TlNi2S2 [I4/mmm] / GGA-PBEsol / incompressibility 57 GPa
ScMn2B [Cmcm] / r2SCAN meta-GGA / incompressibility 88 GPa
Y4Co [Fdd2] / r2SCAN meta-GGA / incompressibility 42 GPa
Na3Cu2FeO6 [C2/m] / r2SCAN+U / incompressibility 127 GPa